Simulation summary

Task: estimate the r2SCAN meta-GGA result for As1 Cl2 F6 K3 (C2/m).
Answer: minimum arsenic–fluorine bond distance d_min 1.74 Å, minimum potassium–fluorine bond distance d_min 2.84 Å and minimum potassium–chlorine bond distance d_min 2.94 Å

Q: What does r2SCAN meta-GGA give for Ag5 Al2 La1 (Immm)?
A: The minimum silver–aluminum bond distance d_min is 2.57 Å and the minimum lanthanum–aluminum bond distance d_min is 3.29 Å.

Q: What does r²SCAN+rVV10 give for Ba1 Se4 Tl1 V1 (P2_1/m)?
A: The minimum vanadium–selenium bond distance d_min is 2.25 Å, the minimum barium–selenium bond distance d_min is 3.25 Å and the minimum thallium–selenium bond distance d_min is 3.31 Å.

Task: estimate the r²SCAN+rVV10 result for Se2 Ta3 Te4 (P3m1).
Answer: minimum tantalum–selenium bond distance d_min 2.64 Å and minimum tantalum–tellurium bond distance d_min 2.78 Å

Q: What does r2SCAN meta-GGA give for As7 Fe12 Zr2 (Pm)?
A: The minimum iron–arsenic bond distance d_min is 2.32 Å and the minimum zirconium–arsenic bond distance d_min is 2.74 Å.

Task: estimate the r²SCAN+rVV10 result for C3H10NBr (P2_1/m).
Answer: minimum hydrogen–nitrogen bond distance d_min 1.05 Å, minimum carbon–hydrogen bond distance d_min 1.09 Å and minimum hydrogen–bromine bond distance d_min 2.22 Å

Q: What does r2SCAN meta-GGA give for SrPd2P (Pnma)?
A: The minimum palladium–phosphorus bond distance d_min is 2.46 Å and the minimum strontium–palladium bond distance d_min is 2.98 Å.

Q: What does r2SCAN meta-GGA give for Cu5 Mn1 Zn8 (C2)?
A: The smallest copper–copper separation d_min is 2.43 Å, the minimum copper–zinc bond distance d_min is 2.45 Å, the smallest zinc–zinc separation d_min is 2.48 Å and the minimum manganese–copper bond distance d_min is 2.55 Å.